Computed values

α-quartz silica [P3221, No. 154], Al-on-Si substitution (Al_{Si}), charge 0, spin 1/2, about C1 symmetry, nucleus: Si with 4 O at 1.59 to 1.67 Å, 1.67 Å from the atom with the most spin by r2SCAN on HSE06 geometries (remark: HSE06, which gave the structure, may spread the hole too far) → local spin population from Voronoi analysis -0.010 electrons
a-InGaZnO4 (low density, 4.75 g/cc), Zn atom (bonded to 3 O; 2.39 Å from the defect) at interstitial H (charge +1; as a hydroxyl; nearest metals Ga at 2.2 Å, Zn at 2.3 Å, Zn at 2.4 Å, In at 3.1 Å and Ga at 3.1 Å) by DFT (r2SCAN) (remark: not checked against measurements; a learned potential made the glass; includes a lasting rearrangement of the glass; without the cell's charged background, about 0.2 eV higher per unit of positive charge; with the core hole its sign may differ) → initial-state Zn 1s core-level binding energy shift relative to the Zn average in the defect-free film 0.94 eV, initial-state ΔBE(Zn 1s) vs. the same atom without the defect 0.11 eV